Computed values

Q: What does DFT (r2SCAN) give for Ca2PtIn (space group P4/mmm)?
A: The theoretical density is 6.669 g/cc, the mean nearest-neighbour (NN) spacing is 3.095 Å, the a-axis lattice constant is 3.580 Å, the unit-cell parameter c is 7.579 Å and the average distance from the Pt site to its 8 nearest neighbors is 3.022 Å.

Task: estimate the DFT (r2SCAN) result for NbRhPb (space group F-43m).
Answer: theoretical density 10.97 g/cc, mean nearest-neighbour (NN) spacing 2.706 Å, a-axis lattice constant 6.249 Å and average distance from the Rh site to its 8 nearest neighbors 2.706 Å